{"compound": "La4VOSe6", "space_group": "P63mc", "method": "DFT-r2SCAN", "second-order elastic constant C11 [GPa]": 112, "second-order elastic constant C12 [GPa]": 54.5, "second-order elastic constant C13 [GPa]": 44.0, "second-order elastic constant C33 [GPa]": 123, "second-order elastic constant C44 [GPa]": 34.3}
{"compound": "ZrPtGa", "space_group": "P-62m", "method": "DFT-r2SCAN", "mean atomic volume [Å³/atom]": 17.6}
{"compound": "tetragonal Y₂MgPd₉", "space_group": "P4/mmm, No. 123", "method": "DFT-r2SCAN", "ħω_p [eV]": 4.06, "rms Fermi velocity ⟨v_F²⟩^(1/2) [×10⁵ m/s]": 3.70, "product of electrical resistivity ρ and carrier mean free path λ [×10⁻¹⁶ Ω m²]": 13.7, "min. plasma freq. [eV]": 3.39, "maximum plasma frequency [eV]": 4.36, "product of resistivity and electron mean free path along the most favourable axis [×10⁻¹⁶ Ω m²]": 12.7}
{"compound": "trigonal Y₃As₂S", "space_group": "P-3m1, No. 164", "method": "DFT-r2SCAN", "ε2 at 3 eV excluding the intraband (Drude) term": 8.6, "ε2 at 5 eV excluding the intraband (Drude) term": 8.5}